First-principles data

ReMo2S3Se2Te [Cm] | r²SCAN+rVV10 (remark: doubtful: the cell and its end members may not have kept one structure) | energy of mixing from Mo3S3Se2Te and Re3S3Se2Te in the Cm structure 30.50 meV/atom